Crystal  Symmetry  System  Functional  Remark  Result
Al2GeO5  Cmcm  -  rigid-ion Morse (force field)  doubtful: it relaxed to a cell whose proportions differ from the given one's by over 8%  B0 207 GPa
TlLaSTe  R3m  -  WC  doubtful  conduction-band effective mass 1.14 m₀
Zr-Rh-Au-Zn compound ZrRhAuZn  I-4m2  -  WC  doubtful: the average over energy may be far from the value at the Fermi level itself, and can even change the other way  density of electronic states g(E) within roughly 0.2 eV on either side of the Fermi level 0.631 states/eV per atom
MgSeO4  I-4  -  HSE06+BSE  -  binding energy of the first direct exciton 3.024 eV; photon energy of the first optically allowed exciton resonance 4.590 eV; n(589 nm) with excitonic effects 1.539
Al5P2As2Sb  Imm2  at 6 GPa  PET-OMAD-S (machine-learned potential)  -  isotropic average of the lattice thermal conductivity tensor at 300 K 16.87 W m-1 K-1; directionally averaged lattice thermal conductivity at 300 K without isotope scattering 16.94 W m-1 K-1
YIn2AlN4 (yttrium indium aluminum nitride)  I-4  -  CAM-B3LYP  -  computed VBM–CBM gap 5.19 eV
TiTeHI  R3m  -  PET-OMat-S+D3(BJ) (machine-learned potential)  -  B0 43 GPa
CdGa2SnAs4  I-42m  -  MACE-MPA-0 (machine-learned potential)  -  atomic volume 26.5 A^3/atom